DFT results

Ge3Se4 (space group C2/m), (110) face, 3.6 Å thick layer; r2SCAN meta-GGA (remark: doubtful); density of states N(E) averaged over approximately EF ± 0.2 eV 0.452 states/eV per atom
La5Ru3Ga2 (space group I213), Zn incorporated on the Ga sublattice, site fraction 1/8; GGA-PBEsol (remark: doubtful: the moment doesn't fit the electron count, so bands are partly filled on this k-mesh); calculated occupied-unoccupied gap 0.000 eV
B2 YIn (space group Pm-3m); r2SCAN+SOC; density of states N(E) averaged over approximately EF ± 0.4 eV 0.534 states/eV per atom
PdNiSn4 (space group P4/mmm); GGA-PBEsol; formation energy from the elements -0.33 eV per atom